DFT results

(110)-oriented rock-salt MgO/BeO superlattice, alternating 2 and 1 cation planes, zero stress
functional: DFT-PBEsol
remark: not checked against measurements
formation energy from 0.667 MgO (rock salt) + 0.333 BeO (wurtzite): 305.5 meV per formula unit